Simulation summary

When an O atom (in O4Ru; bonded to Ru; one of 2 alike) of reacted RuO4 (turned into CH3O4Ru (with CH3 from the slab, on Si)) on SiO₂ (amorphous, Si-CH₃ coverage 4.1 nm⁻²) (θ = 0.69 nm⁻²) is calculated with PBEsol ΔSCF on r2SCAN+rVV10 geometries (remark: its lab check passed, but had no case like this; one small patch, and a learned potential made the glass; other products may be lower; less sure, as electrons probably drifted into a level that the hole pulls down), the binding energy E_b of the oxygen 1s level with respect to the vacuum level of the surface without adsorbates (calibrated to one measured line) is 537.04 eV and the XPS chemical shift of O 1s from the substrate component is -0.26 eV. We ran PBEsol ΔSCF on r2SCAN+rVV10 geometries on an O atom (bonded to C and Si, and to Hf of the surface; one of 2 alike) of intact adsorbed Si(nPr)(OMe)3 on hydroxylated m-HfO₂(-111) with terminal and bridging OH coverages of 2.3 and 2.3 nm⁻² (θ = 0.76 nm⁻²) (remark: its lab check passed, but had no case like this) and found that its binding energy E_b of the oxygen 1s level with respect to the vacuum level of the surface without adsorbates (calibrated to one measured line) is 537.10 eV and its XPS chemical shift of O 1s from the substrate component is 1.75 eV. When an O atom (bonded to C, and to Al of the surface) of intact adsorbed acetic acid on clean α-Al₂O₃(0001) slab (θ = 0.73 nm⁻²) is calculated with r2SCAN ΔSCF on r2SCAN+rVV10 geometries (remark: at best metastable, as a reacted form is lower; less sure, as electrons probably drifted into a level that the hole pulls down), the binding energy E_b of the oxygen 1s level with respect to the vacuum level of the surface without adsorbates (calibrated to one measured line) is 539.24 eV, the XPS chemical shift of O 1s from the substrate component is 3.91 eV and the final-state (screening) contribution to the O 1s binding energy shift from the substrate line is 0.71 eV.